compound & symmetry & system & method & result \\
\hline
zirconium fluoride (ZrF4) & #141 & Sb_Zr, 1 in every 8 substituted & DFT (r2SCAN) & net magnetic moment of the simulation cell (spin only) 1 μ_B; largest atomic spin magnetic moment 0.265 μ_B \\
Sc3CoIn2 & #123 & - & r2SCAN+rVV10 & electronic DOS in a window of about ±0.4 eV centered on the Fermi energy 0.396 states/eV per atom; spin polarisation of the electronic states near the Fermi level 4.44 %; largest atomic spin magnetic moment 1.571 μ_B \\
MnCoPtGa & - & (110) thin film, ≈8 Å thick, Co → Ni substitution at the outermost Co sites & hybrid DFT (HSE06) & calculated band gap 0.00 eV \\
La3Co3Sb & #176 & Pb_Sb, 1 in every 4 substituted & DFT (PBEsol) & energy of substitution 1.14 eV \\